- Sc₄Rh₃Al (space group P4/mmm): r2SCAN unscreened plasma frequency 4.19 eV, vF,rms 4.90 ×10⁵ m/s, product of resistivity and mean free path 14.4 ×10⁻¹⁶ Ω m², minimum plasma frequency 3.92 eV, maximum Drude plasma frequency 4.68 eV, ρλ product along the best axis 12.0 ×10⁻¹⁶ Ω m²
- KY₂AgS₄ (space group Cmcm): r2SCAN E(VB) − E(VB−1) 0.08 eV
- Y3RhIn3Ge2 (space group P-62m): r2SCAN number of electrons in occupied 5p states per In atom 2.1, occupied In 5p band centre relative to EF -3.58 eV, number of electrons in occupied 4s states per Ge atom 1.3, occupied Ge 4s band centre relative to EF -9.19 eV, number of electrons in occupied 4p states per Ge atom 3.1, occupied Ge 4p band centre relative to EF -3.11 eV
- Am(IO₃)₃ (space group P2₁/c): r2SCAN mean Bader basin volume V_Bader of Am 17.1 Å3, mean Bader basin volume V_Bader of I 17.8 Å3, mean Bader basin volume V_Bader of O 15.4 Å3
- L11 NiCu: r2SCAN number of electrons in occupied 3d states per Ni atom 8.9, occupied Ni 3d band centre relative to EF -1.68 eV, number of electrons in occupied 3d states per Cu atom 9.8, occupied Cu 3d band centre relative to EF -2.92 eV
- Ni₅As (space group Cmmm): r2SCAN enthalpy of formation -0.07 eV/atom
- Mn₁₃Al₄Sb₂Si₂O₂₈ (space group C2/m): r²SCAN+U single-crystal elastic constant C11 249 GPa, single-crystal elastic constant C12 131 GPa, single-crystal elastic constant C13 88.2 GPa, single-crystal elastic constant C22 242 GPa, single-crystal elastic constant C23 99.8 GPa, single-crystal elastic constant C33 186 GPa
- C9H8N2S5 (space group P-1): r²SCAN+rVV10 number of electrons in occupied 2p states per C atom 2.7, centroid of the occupied C 2p PDOS (E_VBM = 0) -5.54 eV, number of electrons in occupied 1s states per H atom 0.7, centroid of the occupied H 1s PDOS (E_VBM = 0) -5.91 eV, number of electrons in occupied 2p states per N atom 3.5, centroid of the occupied N 2p PDOS (E_VBM = 0) -3.57 eV